Calculated properties

formula	case	method	remark	final polar angle of the scattered H atom relative to the surface normal [°]	scattering angle θ of reflected hydrogen (from the direction of incidence) [°]
single WSe$_{2}$ sheet	one impact of a neutral 5 eV H atom, normal incidence, impact parameter 0.51 Å to a topmost Se and 1.48 Å to W at 1.7 Å below the top, T = 0 K	r2SCAN molecular dynamics	not checked against measurements; one trajectory, not a mean	69	111